Calculated properties

low-density a-InGaZnO4 (ρ = 5.53 g/cm³), O atom (neighbours Zn at 1.84 Å (which has 4 O), Zn at 1.87 Å (4 O), In at 2.11 Å (5 O)), quenched structure 3, no defects, broadening of 1 eV, energy axis shifted so the ZnO peak matches experiment by r2SCAN with a full core hole (remark: such values missed their lab check; a learned potential made the glass) => O K-edge absorption threshold (taken at a cross-section of 0.25 Mb) 531.53 eV, centroid energy of the O K-edge absorption spectrum between 528 and 548 eV 538.71 eV, E_peak (O K-edge XAS, peak 1 of 5) 533.2 eV, position of the 2nd of 5 oxygen K-edge absorption peaks 536.7 eV, energy position of peak 3 of 5 in the O K-edge absorption spectrum 538.9 eV, X-ray absorption peak energy Ep (O K edge, 4th of 5 peaks) 544.5 eV